| crystal | symmetry | case | theory | remark | result |
|---|---|---|---|---|---|
| NaO3Cl | P21/m | (001) surface, 12.4 Å film | HSE06@PBE | - | EA 1.08 eV |
| WC-type chromium monocarbide | P-6m2, #187 | (11-20) slab, 5.3 Å film | PW91 | doubtful | work function Φ 4.30 eV |
| SrCeO3 | P3m1 | (11-20) surface, 9.6 Å film | MACE-MPA-0 (machine-learned potential) | - | surface energy per unit area 0.80 J m-2 |
| Hf3S4Se2 | P-3m1, #164 | point defect Se_S⁰ (site 1 of 2), 36-atom cell, from the pure elements | GGA-PBE | doubtful: it includes the strain energy of another functional's geometry | E_f 0.39 eV |